## bare C54-TiSi2(001), surface Ti atom (bonded to 8 Si, and to N of the adsorbate; level with the adsorbate-free surface's top heavy atom) beside intact adsorbed N2H4, coverage 0.64 per nm²
r2SCAN+rVV10 results
remark: the thin slab distorts; the surface is metastable, as it has a lower form
shortest bond length Ti-Si: 2.58 Å
longest bond length Ti-Si: 2.93 Å
bond length Ti-N (to the adsorbate): 2.22 Å